DFT results

Crystal & Space group & Theory & Remark & Result & measured \\
\hline
BiIrP & P2$_{1}$/c & r2SCAN & - & crystal density 12.03 g/cm^3; average distance from each atom to its closest neighbor 2.452 Å; lattice constant a 6.417 Å; lattice parameter b 6.308 Å; length of lattice vector c 6.389 Å; lattice angle β of the conventional cell 112.6 deg & - \\
La4Co2Zn2BC & I4/mmm & PBEsol & - & crystal density 6.613 g/cm^3; average distance from each atom to its closest neighbor 2.424 Å; lattice constant a 7.503 Å; length of lattice vector c 7.378 Å; Co-site bond length averaged over the 2 nearest neighbours 1.845 Å & - \\
IrRhZnSn & F-43m & r2SCAN & - & crystal density 13.17 g/cm^3; average distance from each atom to its closest neighbor 2.697 Å; lattice constant a 6.229 Å; Sn-site bond length averaged over the 8 nearest neighbours 2.697 Å & - \\
InCuBr$_{4}$ & I$\bar{4}$ & r2SCAN & - & crystal density 4.352 g/cm^3; average distance from each atom to its closest neighbor 2.460 Å; length of lattice vector c 11.24 Å; In-site bond length averaged over the 4 nearest neighbours 2.545 Å & - \\
MnGe$_{2}$SeTe$_{2}$ & P3m1 & r²SCAN+rVV10 & not the ground state & crystal density 6.029 g/cm^3; average distance from each atom to its closest neighbor 2.793 Å; lattice constant a 4.097 Å; length of lattice vector c 10.12 Å; Mn-site bond length averaged over the 3 nearest neighbours 2.646 Å & - \\
ordered CdSiP$_{1.5}$As$_{0.5}$ & C2 & r2SCAN & - & crystal density 4.258 g/cm^3; average distance from each atom to its closest neighbor 2.345 Å; lattice constant a 12.01 Å; lattice parameter b 5.730 Å; length of lattice vector c 5.770 Å; lattice angle β of the conventional cell 118.2 deg & - \\
CuPb2P3 & Imm2 & r2SCAN & - & crystal density 6.452 g/cm^3; average distance from each atom to its closest neighbor 2.399 Å; lattice constant a 4.118 Å; lattice parameter b 12.40 Å; length of lattice vector c 5.754 Å; Pb-site bond length averaged over the 4 nearest neighbours 2.653 Å & - \\
CuBeP & P6$_{3}$mc & r2SCAN & - & crystal density 4.229 g/cm^3; average distance from each atom to its closest neighbor 2.166 Å; lattice constant a 3.665 Å; length of lattice vector c 6.989 Å; Be-site bond length averaged over the 6 nearest neighbours 2.289 Å & - \\
GaAuZr & P6$_{3}$/mmc & r2SCAN & - & crystal density 10.90 g/cm^3; average distance from each atom to its closest neighbor 2.723 Å; lattice constant a 4.457 Å; length of lattice vector c 6.336 Å; min. NN distance for Au 2.573 Å & - \\
Ca$_{2}$ClFAt$_{2}$ & P$\bar{4}$m2 & HSE06+D3 & - & crystal density 5.192 g/cm^3; average distance from each atom to its closest neighbor 2.902 Å; average distance from F to its 4 nearest neighbors 2.637 Å; average distance from Cl to its 4 nearest neighbors 2.637 Å & - \\
KClF$_{2}$ & P6$_{3}$/mmc & HSE06 & - & crystal density 2.000 g/cm^3; average distance from each atom to its closest neighbor 2.062 Å; lattice constant a 4.317 Å; length of lattice vector c 11.58 Å; K-site bond length averaged over the 6 nearest neighbours 2.703 Å & - \\
Al$_{3}$GaNAs$_{3}$ & P3m1 & r2SCAN & - & crystal density 4.160 g/cm^3; average distance from each atom to its closest neighbor 2.235 Å; lattice constant a 3.802 Å; length of lattice vector c 12.42 Å; N-site bond length averaged over the 4 nearest neighbours 2.143 Å & - \\
ordered YAgSe$_{1.5}$S$_{0.5}$ & Cm & HSE06 & - & crystal density 5.380 g/cm^3; average distance from each atom to its closest neighbor 2.650 Å; lattice constant a 15.28 Å; lattice parameter b 4.167 Å; length of lattice vector c 7.140 Å; lattice angle β of the conventional cell 115.9 deg & - \\
PdZrGe$_{2}$ & P4/nmm & PBEsol & - & crystal density 8.431 g/cm^3; average distance from each atom to its closest neighbor 2.671 Å; lattice constant a 3.855 Å; length of lattice vector c 9.091 Å; Pd-site bond length averaged over the 8 nearest neighbours 2.649 Å & - \\
AuLa$_{2}$ & P$\bar{3}$m1 & r2SCAN & - & crystal density 7.948 g/cm^3; average distance from each atom to its closest neighbor 3.093 Å; lattice constant a 3.975 Å; length of lattice vector c 7.248 Å; Au-site bond length averaged over the 6 nearest neighbours 3.093 Å & - \\
CoAuK$_{2}$O$_{4}$ & Pm & PBEsol & - & crystal density 4.494 g/cm^3; average distance from each atom to its closest neighbor 2.050 Å; lattice constant a 4.422 Å; lattice parameter b 5.732 Å; length of lattice vector c 6.210 Å; lattice angle β of the conventional cell 110.8 deg & - \\
SnAu & Pm$\bar{3}$m & r2SCAN & - & crystal density 12.04 g/cm^3; average distance from each atom to its closest neighbor 3.047 Å; lattice constant a 3.518 Å; min. NN distance for Au 3.047 Å & SnAu (δ, NiAs type, P63/mmc): density = 11.74 g/cm³ \\
PtCa$_{2}$Se & P4/mmm & r2SCAN & - & crystal density 5.764 g/cm^3; average distance from each atom to its closest neighbor 2.942 Å; lattice constant a 4.161 Å; length of lattice vector c 5.895 Å; Ca-site bond length averaged over the 6 nearest neighbours 2.944 Å & - \\
Ba3AsBr3 & Pm-3m & r2SCAN & - & crystal density 4.160 g/cm^3; average distance from each atom to its closest neighbor 3.310 Å; lattice constant a 6.620 Å; Ba-site bond length averaged over the 6 nearest neighbours 3.310 Å & - \\
ZnCd$_{5}$Te$_{3}$SSe$_{2}$ & Cm & HSE06 & - & crystal density 5.473 g/cm^3; average distance from each atom to its closest neighbor 2.613 Å; lattice constant a 22.88 Å; lattice parameter b 4.419 Å; length of lattice vector c 7.202 Å; lattice angle β of the conventional cell 90.33 deg & - \\
Ga$_{2}$MgSe$_{2}$STe & P1 & r2SCAN & - & crystal density 4.302 g/cm^3; average distance from each atom to its closest neighbor 2.405 Å; lattice constant a 5.795 Å; lattice parameter b 5.871 Å; length of lattice vector c 6.727 Å; average distance from Se to its 3 nearest neighbors 2.482 Å & - \\
Pt$_{4}$TaHf & Cmmm & r2SCAN & - & crystal density 18.98 g/cm^3; average distance from each atom to its closest neighbor 2.753 Å; average distance from Hf to its 10 nearest neighbors 2.805 Å; average distance from Ta to its 10 nearest neighbors 2.800 Å & - \\
Zn$_{2}$Au$_{2}$LaB & P4/mmm & r2SCAN & - & crystal density 10.28 g/cm^3; average distance from each atom to its closest neighbor 2.392 Å; lattice constant a 4.406 Å; length of lattice vector c 5.613 Å; Au-site bond length averaged over the 2 nearest neighbours 2.203 Å & - \\
AuNi2Si & I4/mcm & r2SCAN & - & crystal density 11.19 g/cm^3; average distance from each atom to its closest neighbor 2.356 Å; lattice constant a 5.243 Å; length of lattice vector c 7.397 Å; Au-site bond length averaged over the 12 nearest neighbours 2.656 Å & - \\